[r²SCAN] AlInGaAs3 (Cc, monoclinic) (remark: doubtful: it includes the strain energy of another functional's geometry): mixing enthalpy with respect to Imm2 In2GaAs3 and Imm2 Al2GaAs3 = 1.666 meV per atom